Simulation summary

| compound | space group | system | functional | remark | result |
|---|---|---|---|---|---|
| cesium lithium magnesium sulfide (CsLiMgS2) | C2/m, no. 12 | neutral magnesium vacancy (V(Mg)), 30-atom cell | r²SCAN+D4 | - | net μ_spin per cell 2 μ_B; highest spin magnetic moment among all atomic sites 0.391 μ_B |
| barium titanate (BaTiO3) | Amm2, no. 38 | cadmium substitutional on titanium (Cd(Ti)), 25% Cd | SCAN+rVV10 | doubtful | net μ_spin per cell 2 μ_B |
| niobium nickel silicide (NbNiSi2) | P4/nmm, no. 129 | neutral silicon on the niobium site (Si(Nb)), 32-atom cell | PBEsol | doubtful | net μ_spin per cell 1.016 μ_B |
| AlPO4 | Cmcm | neutral P vacancy, 48-atom cell | AM05 | - | net μ_spin per cell 5 μ_B; highest spin magnetic moment among all atomic sites 1.102 μ_B |
| lanthanum iron zinc oxide (La2FeZnO6) | R-3, no. 148 | titanium substitutional on lanthanum (Ti(La)), 1 in 8 | HISS | - | net μ_spin per cell 17 μ_B; highest spin magnetic moment among all atomic sites 4.168 μ_B |
| cesium rubidium telluride (CsRbTe3) | Cc, no. 9 | arsenic substitutional on tellurium (As(Te)) (5-fold site), 1 in 18 | r2SCAN | - | net μ_spin per cell 1 μ_B; highest spin magnetic moment among all atomic sites 0.260 μ_B |
| barium niobium oxide (Ba2Nb2O7) | Cmc2_1, no. 36 | zirconium substitutional on niobium (Zr(Nb)) (6-fold site), 1 in 8 | r2SCAN | - | net μ_spin per cell 1 μ_B; highest spin magnetic moment among all atomic sites 0.510 μ_B |
| ordered In0.875Al0.125P0.125As0.875 | Pmm2, no. 25 | neutral indium on the arsenic site (In(As)) (site 7 of 7), 32-atom cell | r²SCAN0 | doubtful: a missing or small moment may come from starting with too little spin, or none | net μ_spin per cell 0.000 μ_B; highest spin magnetic moment among all atomic sites 0.000 μ_B |
| SrTa2O6 | Pnma | Re substituting for Ta, 1 in 8 | PBEsol | - | net μ_spin per cell 2 μ_B |
| ZnSnSi2O7 | C2/c, no. 15 | aluminum substitutional on zinc (Al(Zn)), 1 in 4 | r²SCAN+rVV10 | - | net μ_spin per cell 1 μ_B; highest spin magnetic moment among all atomic sites 0.214 μ_B |
| AgBiSF2 | Cmcm, no. 63 | phosphorus substitutional on sulfur (P(S)), 1 in 6 | PBEsol | - | net μ_spin per cell 1 μ_B; highest spin magnetic moment among all atomic sites 0.337 μ_B |
| rhombohedral CrCl3 | R-3 | Cd substituting for Cr, 1 in 8 | r²SCAN+rVV10 | - | net μ_spin per cell 20 μ_B; highest spin magnetic moment among all atomic sites 2.936 μ_B |
| Rb2SiH5F | I4mm | neutral Rb vacancy, 36-atom cell | PBEsol | doubtful: the moment doesn't fit the electron count, so bands are partly filled on this k-mesh | net μ_spin per cell 0.781 μ_B; highest spin magnetic moment among all atomic sites 0.024 μ_B |
| magnesium nickel oxide (MgNi2O4) | I4_1/amd, no. 141 | calcium substitutional on magnesium (Ca(Mg)), 1 in 4 | LDA | - | net μ_spin per cell 8 μ_B; highest spin magnetic moment among all atomic sites 0.742 μ_B |
| MoO3-II | P21/m | Co substituting for Mo, 1 in 8 | r2SCAN | - | net μ_spin per cell 3 μ_B; highest spin magnetic moment among all atomic sites 1.010 μ_B |
| monoclinic lanthanum phosphate | - | chlorine substitutional on oxygen (Cl(O)) (site 2 of 4), 1 in 16 | PBEsol | doubtful: it relaxed to a cell whose proportions differ from the given one's by over 8% | net μ_spin per cell 1 μ_B; highest spin magnetic moment among all atomic sites 0.179 μ_B |
| juangodoyite Na2CuC2O6 | P21/c | Ag substituting for Na, 1 in 8 | PBEsol | - | net μ_spin per cell 4 μ_B; highest spin magnetic moment among all atomic sites 0.587 μ_B |
| potassium manganese sulfide (K2Mn3S4) | P2/c, no. 13 | neutral potassium interstitial (K(i)), 36-atom cell | r2SCAN | not the ground state | net μ_spin per cell 59 μ_B; highest spin magnetic moment among all atomic sites 4.351 μ_B |
| sodium zirconium titanium fluoride (NaZr2TiF11) | C2/m, no. 12 | sulfur substitutional on fluorine (S(F)) (site 1 of 5), 1 in 22 | r2SCAN | - | net μ_spin per cell 3 μ_B; highest spin magnetic moment among all atomic sites 1.197 μ_B |
| Mg3HgSe4 | Pmn21 | Bi substituting for Hg, 1 in 4 | r2SCAN | - | net μ_spin per cell 1 μ_B; highest spin magnetic moment among all atomic sites 0.331 μ_B |
| MnTiF6 | Fm-3m | neutral He interstitial, 32-atom cell | r2SCAN | - | net μ_spin per cell 20 μ_B; highest spin magnetic moment among all atomic sites 4.404 μ_B |
| K2MnSe2 | Ibam | Cu substituting for Mn, 1 in 6 | LDA | not the ground state | net μ_spin per cell 24 μ_B; highest spin magnetic moment among all atomic sites 4.291 μ_B |
| ordered InAs0.75Sb0.25 | I-42m, no. 121 | tin substitutional on arsenic (Sn(As)) (site 2 of 2), 1 in 12 | r2SCAN | doubtful | net μ_spin per cell 0.288 μ_B; highest spin magnetic moment among all atomic sites 0.060 μ_B |
| ordered Ga0.75Al0.25N | R3m, no. 160 | neutral gallium vacancy (V(Ga)) (site 2 of 3), 32-atom cell | PBEsol+SOC | - | net μ_spin per cell 1 μ_B; highest spin magnetic moment among all atomic sites 0.478 μ_B; magnitude of the largest atomic orbital magnetic moment 0.000 μ_B |